gaseous C2F3I⁺ (doublet, cation of: trifluoroiodoethylene) was studied in ωB97X-D3(BJ), where its minimum C-F bond length equals 1.270 Å, its maximum C–F bond length equals 1.297 Å, its carbon–carbon distance equals 1.403 Å and its R_C–I equals 1.989 Å.
CH2CHCC* dissociation to CHCHCC* and H* on the Mo/N termination of β-Mo2N(001) was studied in r²SCAN+rVV10//rev-vdW-DF2 (remark: the same calculation in rev-vdW-DF2 missed its lab check; the program warned about an electronic state), where its reaction barrier measured from the adsorbed reactant equals 0.57 eV.
Within HSE06, an N vacancy near the interface of Si4O5N2 on Si(001) (0.4 Å into the amorphous Si4O5N2 from interface 1, at a site bonded to 3 Si) (remark: one site in one model; the defect moves or rebonds away from this site; this method missed its lab check) is found to have an effective correlation energy U for defect charge q = 0 of 0.24 eV.
Within ωB97M-V//ωB97X-D3(BJ), the gas-phase dissociation Se(NEtMe)(OH)⁺ → Se(NEtMe)⁺ + OH (remark: not checked against measurements; the ion is at best metastable) is found to have a 0 K dissociation energy of 2.52 eV.